r2SCAN+rVV10 predicts that a surface Mo atom (bonded to O and 10 Mo, and to Cl of the adsorbate; 1.1 Å below the adsorbate-free surface's top heavy atom; one of 4 alike) beside reacted Cl2 (split into 2 × Cl (on Mo)) on Mo(110), with half a layer of O in threefold hollows (2×1) (coverage 0.89 per nm²) (remark: other products may be lower) has a Mo-O bond distance of 2.07 Å, a min. Mo-Mo bond distance of 2.57 Å, a largest bonded Mo–Mo distance of 3.25 Å and a Mo(surface)-Cl(adsorbate) bond distance of 2.65 Å.